Simulation summary

amorphous InGaZnO4 of low density (4.75 g/cm³), Ga atom (with a share of the trapped electrons; neighbours O at 1.84, 1.87 and 1.90 Å; nearest metal In at 2.61 Å; 1.88 Å from the defect) at an O vacancy (charge 0; the missing O was bonded to 2 In and 1 Ga; nearest metals In at 1.5 Å, Ga at 1.9 Å, Zn at 3.0 Å, In at 3.1 Å and Ga at 3.4 Å) by LAK ΔSCF on r2SCAN geometries (remark: not checked against measurements; a learned potential made the glass; includes a lasting rearrangement of the glass) -> core-level Ga 2p binding-energy shift (relative to its element's mean in the defect-free film) -0.53 eV